First-principles data

## SiH3(NMe2) adsorbed on β-Si3N4(0001) with 6.0 Si-H and 6.0 NH per nm², coverage 0.67 per nm², intact
r²SCAN+rVV10 results
N-H(surf)···N hydrogen bond length (shortest, H···N): 2.38 Å

## GaN(0001) with OH on three of every four top Ga atoms and H₂O on the fourth, with adsorbed NO, not dissociated, surface concentration 0.95E14 cm-2
r²SCAN+rVV10 results
remark: the slab has an unscreened polarization field; the surface is metastable, as it has a lower form
O-H(surf)···N hydrogen bond length (shortest, H···N): 2.11 Å
largest change in nitrogen-oxygen bond length on adsorption: 0.001 Å